When As on Te's site next to a vacancy of Cd in zinc-blende CdTe in F-43m (in its lowest form at each charge) is calculated with HSE06 (remark: not checked against measurements), the relaxation volume at charge -2, Fermi level at the top of the valence band is -29.9 Å^3, the relaxation volume (charge state -2, electron reservoir at the CBM) is -57.4 Å^3, the sensitivity of the defect formation energy to biaxial tensile strain in the (001) plane, charge state -2, electron chemical potential at the VBM is 52 meV/%, the dE_f/dε for uniaxial stress ∥ [110] (ε > 0 in tension, q = -2, E_F = E_VBM, min. over orientations) is 22 meV/% and the max. dE_f/dε over orientations (uniaxial stress ∥ [110], tensile ε > 0, q = -2, E_F = E_VBM) is 29 meV/%.

We ran DD-r2SCAN on S_N–B_Ga in α-gallium mononitride (lowest-energy configuration for each charge state) (remark: not checked against measurements) and found that its relaxation volume at charge +1, Fermi level at the top of the valence band is 0.1 Å^3, its relaxation volume (charge state +1, electron reservoir at the CBM) is 6.2 Å^3, its sensitivity of the defect formation energy to biaxial tensile strain in the (001) plane, charge state +1, electron chemical potential at the VBM is -48 meV/%, its dE_f/dε for uniaxial stress ∥ [100] (ε > 0 in tension, q = +1, E_F = E_VBM, min. over orientations) is -38 meV/% and its max. dE_f/dε over orientations (uniaxial stress ∥ [100], tensile ε > 0, q = +1, E_F = E_VBM) is 28 meV/%.

We ran r2SCAN on V_O–Sb_Sn in rutile tin(IV) oxide in P4₂/mnm (lowest-energy configuration for each charge state) (remark: the pair may not be bound; not checked against measurements) and found that its relaxation volume at charge +3, Fermi level at the top of the valence band is 0.6 Å^3, its relaxation volume (charge state +3, electron reservoir at the CBM) is 26.4 Å^3, its sensitivity of the defect formation energy to biaxial tensile strain in the (001) plane, charge state +3, electron chemical potential at the VBM is 33 meV/% and its slope of defect formation energy vs. tensile strain, uniaxial stress along [100], charge +3, Fermi level at the valence band edge is 7 meV/%.

We ran r2SCAN on V_O–La_Hf in HfZrO₄ (hafnium zirconate) in Pc (ordered alloy, lowest-energy configuration for each charge state) (remark: not checked against measurements) and found that its relaxation volume at charge +1, Fermi level at the top of the valence band is 9.0 Å^3, its relaxation volume (charge state +1, electron reservoir at the CBM) is 11.1 Å^3, its sensitivity of the defect formation energy to biaxial tensile strain in the (001) plane, charge state +1, electron chemical potential at the VBM is -128 meV/% and its slope of defect formation energy vs. tensile strain, uniaxial stress along [100], charge +1, Fermi level at the valence band edge is -84 meV/%.

We ran r2SCAN on S on N's site next to Si on B's site in BN in F-43m (in its lowest form at each charge) (remark: the pair may not be bound; not checked against measurements) and found that its relaxation volume at charge +2, Fermi level at the top of the valence band is 17.1 Å^3, its relaxation volume (charge state +2, electron reservoir at the CBM) is 18.1 Å^3, its sensitivity of the defect formation energy to biaxial tensile strain in the (001) plane, charge state +2, electron chemical potential at the VBM is -656 meV/%, its dE_f/dε for uniaxial stress ∥ [110] (ε > 0 in tension, q = +2, E_F = E_VBM, min. over orientations) is -344 meV/% and its max. dE_f/dε over orientations (uniaxial stress ∥ [110], tensile ε > 0, q = +2, E_F = E_VBM) is -315 meV/%.

We ran DD-r2SCAN on Hf on Ga's site next to Zn on Ga's site in β-Ga2O3 in C2/m (in its lowest form at each charge) (remark: not checked against measurements) and found that its relaxation volume of the defect with charge 0 is 11.6 Å^3, its slope of the defect formation energy versus biaxial strain in the (001) plane (tensile positive) for charge state 0 is -193 meV/% and its ∂E_form/∂ε for [100] uniaxial loading with free lateral relaxation, tensile strain positive, charge 0 is -44 meV/%.

We ran HSE06 on Mg on Al's site next to N on O's site in alpha-Al2O3 in R-3c (in its lowest form at each charge) (remark: not checked against measurements) and found that its relaxation volume at charge -1, Fermi level at the top of the valence band is 7.1 Å^3 and its relaxation volume (charge state -1, electron reservoir at the CBM) is -1.1 Å^3.

We ran HSE06 on interstitial Sb in wurtzite BeO in P63mc (in the lowest form on its migration path) (remark: a rival form or path lies close; not checked against measurements) and found that its relaxation volume at charge -1, Fermi level at the top of the valence band is 36.1 Å^3 and its relaxation volume (charge state -1, electron reservoir at the CBM) is 28.0 Å^3.